compound & space group & theory & result \\
\hline
IrCu$_{3}$ & R-3m & r2SCAN & ⟨V$_{Bader}$⟩(Ir) 15.4 Å³; ⟨V$_{Bader}$⟩(Cu) 11.4 Å³ \\
Ba$_{2}$CuAu$_{2}$ & C2/m & r2SCAN & ⟨V$_{Bader}$⟩(Ba) 28.8 Å³; ⟨V$_{Bader}$⟩(Cu) 21.3 Å³; ⟨V$_{Bader}$⟩(Au) 34.4 Å³ \\
BiInS$_{3}$ & Pnma & r²SCAN+rVV10 & ⟨V$_{Bader}$⟩(Bi) 23.6 Å³; ⟨V$_{Bader}$⟩(In) 15.1 Å³; ⟨V$_{Bader}$⟩(S) 26.9 Å³ \\
In$_{2}$HfF$_{6}$ & P-3m1 & r²SCAN+rVV10 & ⟨V$_{Bader}$⟩(In) 26.6 Å³; ⟨V$_{Bader}$⟩(Hf) 9.7 Å³; ⟨V$_{Bader}$⟩(F) 15.5 Å³ \\
CsAg$_{3}$F$_{6}$ & P1 & r2SCAN & ⟨V$_{Bader}$⟩(Cs) 30.9 Å³; ⟨V$_{Bader}$⟩(Ag) 17.7 Å³; ⟨V$_{Bader}$⟩(F) 14.3 Å³ \\
Sr$_{2}$Pt$_{4}$ZnAs$_{3}$ & P-4m2 & r2SCAN & ⟨V$_{Bader}$⟩(Sr) 17.7 Å³; ⟨V$_{Bader}$⟩(Pt) 23.2 Å³; ⟨V$_{Bader}$⟩(Zn) 13.7 Å³; ⟨V$_{Bader}$⟩(As) 18.5 Å³ \\
MgCo5Al4 & P4/mmm & r2SCAN & ⟨V$_{Bader}$⟩(Mg) 5.0 Å³; ⟨V$_{Bader}$⟩(Co) 18.3 Å³; ⟨V$_{Bader}$⟩(Al) 5.1 Å³ \\
Ti$_{2}$Mn$_{3}$Fe & P6$_{3}$/mmc & r2SCAN & ⟨V$_{Bader}$⟩(Ti) 10.7 Å³; ⟨V$_{Bader}$⟩(Mn) 14.2 Å³; ⟨V$_{Bader}$⟩(Fe) 15.0 Å³ \\
Ti$_{3}$Au$_{4}$Sn$_{4}$ & I-42m & r2SCAN & ⟨V$_{Bader}$⟩(Ti) 11.7 Å³; ⟨V$_{Bader}$⟩(Au) 28.5 Å³; ⟨V$_{Bader}$⟩(Sn) 24.7 Å³ \\
Na2LiCuO2 & P42/mnm & r2SCAN & ⟨V$_{Bader}$⟩(Na) 8.6 Å³; ⟨V$_{Bader}$⟩(Li) 3.8 Å³; ⟨V$_{Bader}$⟩(Cu) 22.2 Å³; ⟨V$_{Bader}$⟩(O) 18.9 Å³ \\
C$_{10}$H$_{12}$CdO$_{8}$ & C2/c & r²SCAN+rVV10 & ⟨V$_{Bader}$⟩(Cd) 15.7 Å³; ⟨V$_{Bader}$⟩(H) 4.6 Å³; ⟨V$_{Bader}$⟩(C) 8.3 Å³; ⟨V$_{Bader}$⟩(O) 15.7 Å³ \\
BaBeNpN$_{3}$ & P-1 & r2SCAN & ⟨V$_{Bader}$⟩(Ba) 25.9 Å³; ⟨V$_{Bader}$⟩(Be) 1.7 Å³; ⟨V$_{Bader}$⟩(Np) 16.8 Å³; ⟨V$_{Bader}$⟩(N) 17.0 Å³ \\
ThHSI & R3m & r²SCAN+rVV10 & ⟨V$_{Bader}$⟩(Th) 20.2 Å³; ⟨V$_{Bader}$⟩(H) 7.4 Å³; ⟨V$_{Bader}$⟩(S) 31.5 Å³; ⟨V$_{Bader}$⟩(I) 41.0 Å³ \\
ordered In$_{0.5}$Al$_{0.5}$Se & P-1 & r²SCAN+rVV10 & ⟨V$_{Bader}$⟩(In) 27.7 Å³; ⟨V$_{Bader}$⟩(Al) 6.1 Å³; ⟨V$_{Bader}$⟩(Se) 36.6 Å³ \\
V$_{3}$Cr$_{2}$Ru$_{3}$ & Immm & r2SCAN & ⟨V$_{Bader}$⟩(V) 9.6 Å³; ⟨V$_{Bader}$⟩(Cr) 12.2 Å³; ⟨V$_{Bader}$⟩(Ru) 17.7 Å³ \\
CuAg$_{2}$Zn$_{3}$ & Cmmm & r2SCAN & ⟨V$_{Bader}$⟩(Cu) 13.3 Å³; ⟨V$_{Bader}$⟩(Ag) 17.5 Å³; ⟨V$_{Bader}$⟩(Zn) 12.9 Å³ \\